First-principles data

Within rev-vdW-DF2//r2SCAN+rVV10, the ligand transfer F* + Al(CH3)3 → CH3* + AlF(CH3)2, which hands CH3 to a top Si atom (originally bonded to 3 O and 1 F) on α-cristobalite SiO₂(101) slab with a surface concentration of 4.9 F atoms per nm² (1.63 nm² surface cell) (remark: r2SCAN+rVV10 missed its lab check on barriers; a higher saddle may lie on the way) is found to have a reaction barrier with respect to the adsorbed reactant of 0.59 eV, an ETS − E_separated reactants of 0.22 eV, a reverse reaction barrier with the products still adsorbed of 1.53 eV and a maximum energy climb along the path through desorption, from any state to a later one of 0.59 eV. Within ωB97M-V/SMD//B3LYP-D4, the first intermediate in the aqueous cleavage of the Si-O bond of Si(OSiH3)(OH)2-OSiH3 (a cluster model of SiO2) by acetic acid (3 further explicit waters, etchant at 1 mol/L, associative path; at this point: adduct) is found to have a Wiberg bond index of the Si–O bond to the leaving group of 0.54, an intrinsic atomic orbital (IAO) charge on the Si center of 1.86 e and an IAO-derived partial atomic charge on the O being displaced of -0.98 e. Within RPBE//rev-vdW-DF2, the Mo(NO)/Mo(111) adsorption system (remark: the same calculation in rev-vdW-DF2 missed its lab check; some starts fell apart, so it may be short-lived) is found to have an E_f (vs. Mo(s), NH₃(g), H₂O(g), H₂(g)) of 1.60 eV. Within r2SCAN + a Boltzmann size-effect model, B2 AlOs (monocrystalline with (001) top facet, current flow in the plane of that facet and normal to [100], zero surface specularity) (remark: not checked against measurements; its bulk resistivity comes from a calculation that missed its lab check) is found to have a ρ_film (5 nm, 295 K) of 9.88 uOhm cm, a ρ_film (10 nm, 295 K) of 8.19 uOhm cm and a ρ_film (20 nm, 295 K) of 7.30 uOhm cm. Within B2GP-PLYP-D3(BJ)//ωB97X-D3(BJ), the dissociative attachment process e + H₂Se → H⁻ + SeH in the gas phase (remark: not checked against measurements) is found to have a thermodynamic energy threshold E_thr at 0 K of 2.69 eV. the gas-phase dissociative ionization e⁻ + GeH2(OMe2) → GeH(OMe2) + H⁺ + 2 e⁻ was studied in r2SCAN-D4//ωB97X-D3(BJ) (remark: not checked against measurements), where its thermodynamic energy threshold E_thr at 0 K equals 16.53 eV. Al(CH₃CH(CH₂)CH₃)Br₂* → Al(CH₃CH(CH₂)CH₃)Br* + Br* on the Al/Sc-terminated Al₃Sc(111) surface was studied in harmonic transition-state theory on rev-vdW-DF2 (remark: this method missed its lab check on barriers), where its log₁₀ of the forward rate constant kf (s⁻¹) at 200 °C equals 11.6, its log₁₀ of the forward rate constant kf (s⁻¹) at 300 °C equals 11.7, its log₁₀ of the forward rate constant kf (s⁻¹) at 400 °C equals 11.8, its log10 of the reverse rate constant in s⁻¹ at 300 °C, per site at unit coverages equals 10.2 and its log10 of the reactive uptake coefficient per gas-surface collision at T = 300 °C equals 0.0. Within LDA on PBEsol geometries, randomly placed Cl atoms on N sites in W₂N [I4₁/amd] (c = 12.0/100 per lattice site, or 36% relative to N sites only) (remark: the lattice partly rebuilt itself on relaxing; a cell changed shape, which a film might not allow; not fully relaxed) is found to have a N(EF) of 0.49 states/(eV atom).